DFT results

1. saddle point for N migration into the Mo(100) surface, 5.0 atoms of N per nm² adsorbed (4 per cell), weakest-bound atom between its most favourable site at most 2.15 Å below the surface and its most favourable site 2.15–4.3 Å below, the others remaining on the surface: rev-vdW-DF2 largest displacement of a host atom (in the cell, from all its N atoms together) 0.47 Å, strain energy of the host lattice (in the cell, from all its N atoms together) 2.28 eV
2. N_ad on the (100) face of Cu, adsorbate density 5.1 N nm⁻² (3/cell), lowest-energy position of the weakest-bound atom, remaining adsorbates on the surface: rev-vdW-DF2 (remark: metastable, as a structure with two adatoms bonded lies lower) largest displacement of a host atom (in the cell, from all its N atoms together) 0.35 Å, strain energy of the host lattice (in the cell, from all its N atoms together) 0.59 eV